Computed values

RPBE ΔSCF on r²SCAN+rVV10 geometries run on bare Mo(110), surface Mo atom (bonded to 10 Mo, and to 2 C of the adsorbate; 0.1 Å above the adsorbate-free surface's top heavy atom; one of 2 alike) beside intact adsorbed hexafluoroacetylacetone (enol), coverage 0.89 per nm² (remark: its lab check passed, but had no case like this) finished: binding energy E_b of the molybdenum 3d5/2 level with respect to the Fermi energy after calibration to one experimental line = 227.64 eV, molybdenum 3d5/2 core-electron binding energy shift (ΔCEBE) from the same level in the substrate = -0.25 eV